formula, case, theory, remark, "core-level C 1s binding energy (from the vacuum level of the adsorbate-free surface, calibrated to one measured line) [eV]"
α-cristobalite SiO2(101) surface with 4.9 single silanol groups per nm², "C atom (bonded to 2 H, O and C; one of 4 alike) of intact adsorbed Ti(OEt)4, adsorbate coverage of 0.61 per nm²", PBEsol ΔSCF on r2SCAN+rVV10 geometries, "its lab check passed, but had no case like this", 291.39